Simulation summary

Within r2SCAN+rVV10, the (11-26) CdIn4As4Se surface (space group R3m, rhombohedral) is found to have a surface energy per unit area of 0.84 J m-2.

Within DFT (r2SCAN), the (121) In2TeS4 surface (space group I4/m, tetragonal) is found to have a surface energy per unit area of 0.33 J m-2.

Within DFT (r2SCAN), the (11-20) surface of LaMgAuP2 (space group P3m1) is found to have a surface energy per unit area of 0.92 J m-2.

Within DFT (r2SCAN), the (10-10) Zr2V3Ru surface (space group P63/mmc, hexagonal) is found to have a surface energy per unit area of 2.25 J m-2.

the (130) Ba2CdSb2 surface (space group Cmc21, orthorhombic) was studied in r2SCAN+rVV10, where its surface energy per unit area equals 0.60 J m-2.

Within r2SCAN+rVV10, the (010) Zn2Sn2As3P surface (space group C2, monoclinic) is found to have a surface energy per unit area of 0.95 J m-2.

the (-111) La12Ga20O47Se surface (space group P1, triclinic) was studied in DFT (r2SCAN), where its surface energy per unit area equals 1.06 J m-2.

the (11-21) PtAs surface (space group P63/mmc, hexagonal) was studied in DFT (r2SCAN), where its surface energy per unit area equals 0.60 J m-2.

the (010) Y5Si4 surface (space group Cmce, orthorhombic) was studied in DFT (r2SCAN), where its surface energy per unit area equals 1.25 J m-2.

The (2-1-12) surface of Ti10GeSb6 (space group P-31m) was studied in DFT (r2SCAN), where its surface energy per unit area equals 1.22 J m-2.

The (107) surface of Mn3Si4 (space group I4/mmm) was studied in DFT (r2SCAN), where its surface energy per unit area equals 1.47 J m-2.

the (310) CaMg8Pd4 surface (space group I4/mmm, tetragonal) was studied in DFT (r2SCAN), where its surface energy per unit area equals 1.00 J m-2.

Within DFT (r2SCAN), the (110) SrIrP surface (space group P213, cubic) is found to have a surface energy per unit area of 1.19 J m-2.

Within DFT (r2SCAN), the (112) surface of NdFe2SiC (space group Cmcm) is found to have a surface energy per unit area of 1.54 J m-2.

the (001) LiMg2Ag2 surface (space group I4/mmm, tetragonal) was studied in DFT (r2SCAN), where its surface energy per unit area equals 0.75 J m-2.

the (105) ZrTa2C2 surface (space group Immm, orthorhombic) was studied in DFT (r2SCAN), where its surface energy per unit area equals 2.51 J m-2.

Within DFT (r2SCAN), the (103) surface of α-BaZn2As2 (space group Pnma) (remark: may be polar) is found to have a surface energy per unit area of 0.74 J m-2.

Within DFT-PBEsol, the (001) Tb2Ir2Hg surface (space group C2/c, monoclinic) is found to have a surface energy per unit area of 1.41 J m-2.

the (001) Ca2Au5Zn5 surface (space group Pmmm, orthorhombic) (alternative slab cut) was studied in DFT (r2SCAN), where its surface energy per unit area equals 0.96 J m-2.

Within DFT (r2SCAN), the (110) surface of LiTiCoGe (space group F-43m) (no spin) is found to have a surface energy per unit area of 1.87 J m-2.

Within DFT (r2SCAN), the (11-20) Mg8ZnN6 surface (space group P63/mcm, hexagonal) is found to have a surface energy per unit area of 1.30 J m-2.

Within r2SCAN+rVV10, the (40-1) surface of Ta5W (space group C2/m) is found to have a surface energy per unit area of 3.22 J m-2.

Within DFT (r2SCAN), the (100) surface of CuAu-ordered Ga2AsP (space group P-4m2) is found to have a surface energy per unit area of 0.80 J m-2.

The (10-14) surface of GaAlO3 (space group R32) was studied in r2SCAN+rVV10, where its surface energy per unit area equals 1.94 J m-2.

the (11-3) CaBiO3 surface (space group P21/c, monoclinic) was studied in r2SCAN+rVV10, where its surface energy per unit area equals 0.97 J m-2.

Within r2SCAN+rVV10, the (112) AuSn5Se4 surface (space group I4/mmm, tetragonal) (remark: perhaps lowered by a distortion) is found to have a surface energy per unit area of 0.39 J m-2.

Within DFT (r2SCAN), the (001) Sr2CuO2Se surface (space group P4/mmm, tetragonal) is found to have a surface energy per unit area of 0.72 J m-2.

Within DFT (r2SCAN), the (20-21) Hf2Ge surface (space group P-62m, hexagonal) is found to have a surface energy per unit area of 2.06 J m-2.

the (10-13) La2GdO3 surface (space group P-3m1, trigonal) was studied in DFT (r2SCAN), where its surface energy per unit area equals 1.01 J m-2.

Within DFT (r2SCAN), the (201) surface of CaAu6 (space group C2/c) is found to have a surface energy per unit area of 0.97 J m-2.

Within DFT (r2SCAN), the (10-17) Na5BrCl4 surface (space group R-3m, rhombohedral) is found to have a surface energy per unit area of 0.25 J m-2.

the (101) ErZn12 surface (space group I4/mmm, tetragonal) was studied in DFT (r2SCAN), where its surface energy per unit area equals 1.08 J m-2.